DFT results

When the conversion of aqueous [Cu(H2O)4]⁺ and H2NSO3⁻ into dissolved [Cu(H2NSO3)(H2O)3] plus H2O (ligand, in any protonation state: sulfamate) is calculated with r²SCAN-D4/SMD//B3LYP-D4 with no outer waters (remark: the same calculation in ωB97M-V/SMD missed its lab check; the method's mean absolute error on like measurements is 8.8 log units), the log10 K_assoc at T = 25 °C is 5.5. We ran r²SCAN on an O atom (bonded to 1 In, 1 Ga and 2 Zn; 2.84 Å from the defect) at an O vacancy holding one H (charge -1; as H on metal; the missing O was bonded to 1 In, 1 Ga and 2 Zn; nearest metals Zn at 1.9 Å, Ga at 1.9 Å, In at 2.2 Å, Zn at 2.3 Å and Zn at 3.4 Å) in amorphous In-Ga-Zn-O (In:Ga:Zn = 5:1:6) (remark: such values missed their lab check; a learned potential made the glass; it may ionize in a larger cell; metals trap two of the electrons, and in HSE06 such forms are almost never as stable as charge +1) and found that its C_Q(¹⁷O) is 4.24 MHz and its asymmetry parameter η of the electric field gradient tensor is 0.57. We ran harmonic transition-state theory on RPBE//rev-vdW-DF2 on CH2NH2* → CH2* + NH2* on hex. MoSi2(10-11) (Si-term.) and found that its log₁₀(k_−1/s⁻¹), reverse step, per site with θ = 1 for each reacting adsorbate, T = 300 °C is -5.8. We ran rev-vdW-DF2 on r²SCAN+rVV10 geometries on the reaction Si-O + H2O → Si-OH + H-O of one molecule with one Si-O bond in a-Y2Si2O7 (at one typical 1.66 Å bond of the attacked SiO4 unit, leaving O shared by 1 Si and 2 Y, its other bonds at 99° and 126° to this one) (remark: barely checked against measurements; a learned potential made the glass; other bonds change too; probably about 0.2 eV too low, to judge by coupled cluster on molecules; the search is unsure in glasses with a metal; a higher saddle may lie on the way) and found that its transition-state energy relative to the gas-phase molecule and pristine glass is 1.29 eV. When a near-interface O vacancy with incorporated NH in model 2 of the a-SiO2/a-InGaZnO4 stack (1.7 Å from interface 1 on the amorphous SiO2 side) is calculated with HSE (remark: one site in one model; the passivant doesn't stay bonded at the defect; includes a wider rearrangement of the stack; this method missed its lab check), the defect level (+3/+2) above EV of a-InGaZnO4 is 0.63 eV. We ran r²SCAN on Pca2₁ HfO2 with 6.25% Si on the cation sites (one Hf30Si2O64 quasi-random supercell as a single-domain (111) film, equibiaxial strain of +1%, Voigt axes set with 1 on the long axis and 3 on the polarization vector counted from the fluorite structure) (remark: not checked against measurements) and found that its d33,f along the film normal is -3.63 pm/V. We ran r²SCAN on Li2PdGa [F-43m] and found that its a-axis lattice constant is 6.046 angstrom. We ran r²SCAN+rVV10 on an unsupported 8-cation-layer (110) slab cleaved from ferroelectric o-HfO2 (Pca21) (polar c axis, coverage of 3 NH3 per 36 Å² on each face) (remark: not checked against measurements; some molecules are loosely bound and turn easily; sensitive to the arrangement of H; the k-mesh can miss a band edge) and found that its average bulk-based EA of the two surfaces is 0.42 eV.